{"compound": "Ga5Rh2", "space_group": "C2/c, monoclinic", "method": "DFT-r2SCAN", "elastic constant (C46) [GPa]": 13.5}
{"compound": "C10H15N5O4", "space_group": "P21, monoclinic", "method": "r2SCAN+rVV10", "elastic constant (C11) [GPa]": 25.5, "elastic constant (C12) [GPa]": 14.3, "elastic constant (C13) [GPa]": 20.1, "elastic constant (C22) [GPa]": 35.4, "elastic constant (C23) [GPa]": 15.1, "elastic constant (C33) [GPa]": 31.6}
{"compound": "Zr3C2", "space_group": "C2/m, monoclinic", "method": "DFT-r2SCAN", "elastic constant (C46) [GPa]": -11.4}
{"compound": "Ca7Ni4Sn13", "space_group": "P4/m", "method": "DFT-r2SCAN", "elastic constant (C16) [GPa]": 2.0}
{"compound": "V4BaO8", "space_group": "C2/m, monoclinic", "method": "r2SCAN+U", "elastic constant (C44) [GPa]": 13.6, "elastic constant (C55) [GPa]": 13.9, "elastic constant (C66) [GPa]": 76.6, "elastic constant (C15) [GPa]": 4.9, "elastic constant (C25) [GPa]": -7.9, "elastic constant (C35) [GPa]": -1.1}
{"compound": "AlCuCoV", "space_group": "F-43m, cubic", "method": "DFT-r2SCAN", "elastic constant (C11) [GPa]": 208, "elastic constant (C12) [GPa]": 145, "elastic constant (C44) [GPa]": 111}
{"compound": "ordered Ca3As1.5P0.5", "space_group": "P21/c, monoclinic", "method": "r2SCAN+rVV10", "elastic constant (C44) [GPa]": 17.9, "elastic constant (C55) [GPa]": 4.9, "elastic constant (C66) [GPa]": 24.4, "elastic constant (C15) [GPa]": -1.9, "elastic constant (C25) [GPa]": -3.7, "elastic constant (C35) [GPa]": 0.5}
{"compound": "NbCo3Ba4O12", "space_group": "P1, triclinic", "method": "r2SCAN+U", "elastic constant (C44) [GPa]": 51.2, "elastic constant (C55) [GPa]": 45.1, "elastic constant (C66) [GPa]": 79.9, "elastic constant (C14) [GPa]": -2.7, "elastic constant (C15) [GPa]": -0.6, "elastic constant (C16) [GPa]": -0.3}